Simulation summary

We ran PET-MAD-S 1.6 (machine-learned potential) on Ag3 Au1 Ca4 P4 [Imm2, #44] and found that its bulk modulus is 65 GPa.
When Ba2 O5 Sc2 [P4/mmm, #123] (pressurized to 6 GPa) is calculated with CHGNet 0.3.0 (machine-learned potential), the volume is 15.4 Å³/atom.
We ran TM on B1 Co1 [Cmcm, #63] and found that its density of states within about 0.2 eV of the Fermi level is 0.347 states/eV per atom and its mean Fermi velocity is 3.140 10⁵ m/s.
When Fe2 P1 [I4/mcm, #140] is calculated with DFT-PBEsol, the lowest optical phonon at the zone centre (negative if imaginary) is 154.4 cm⁻¹.